First-principles data

| compound | symmetry | method | remark | K/G | longitudinal wave velocity [km/s] | shear wave velocity [km/s] | mean sound velocity v_m [km/s] | Debye temperature [K] | minimum lattice thermal conductivity [W/(m K)] |
|---|---|---|---|---|---|---|---|---|---|
| C₁₅H₁₄CoN₂O₄ | P-1 | r2SCAN+rVV10 | - | 2.12 | 4.52 | 2.43 | 2.72 | 383 | 1.2 |
| KMg₄Mn₆O₁₅ | Im-3m | r2SCAN+U | metallic, and in good metals electrons carry most of the heat | 1.57 | 7.51 | 4.41 | 4.89 | 656 | 1.8 |
| MnCoGe | P-62m | r²SCAN | metallic, and in good metals electrons carry most of the heat | 2.41 | 5.33 | 2.76 | 3.09 | 389 | 1.1 |
| Sc₃Pd₂Ag | P4/mmm | r²SCAN | metallic, and in good metals electrons carry most of the heat | 2.94 | 4.81 | 2.33 | 2.62 | 295 | 0.75 |
| MgZn7Se8 | F-43m | r²SCAN | - | 2.27 | 4.47 | 2.35 | 2.63 | 275 | 0.63 |
| Ta₆NiRu | Pm-3 | r²SCAN | metallic, and in good metals electrons carry most of the heat | 2.15 | 4.88 | 2.62 | 2.92 | 341 | 0.86 |
| AgNb₂PS₁₀ | C2/c | r2SCAN+rVV10 | - | 2.11 | 3.45 | 1.86 | 2.08 | 222 | 0.52 |
| C₆H₁₀O₆ | C2 | r2SCAN+rVV10 | - | 2.01 | 4.41 | 2.41 | 2.69 | 391 | 1.2 |
| C7H9LiO9S | P-1 | r2SCAN+rVV10 | - | 2.32 | 4.41 | 2.30 | 2.58 | 367 | 1.1 |
| Cu2HgGeTe2S2 | Fmm2 | r²SCAN | - | 2.68 | 3.75 | 1.87 | 2.10 | 216 | 0.50 |
| Ta₅Mo₄Pt | P4/mmm | r²SCAN | metallic, and in good metals electrons carry most of the heat | 3.01 | 4.88 | 2.34 | 2.64 | 307 | 0.82 |
| BaSr₂Zn₄ | Immm | r²SCAN | metallic, and in good metals electrons carry most of the heat | 3.35 | 2.92 | 1.35 | 1.52 | 146 | 0.32 |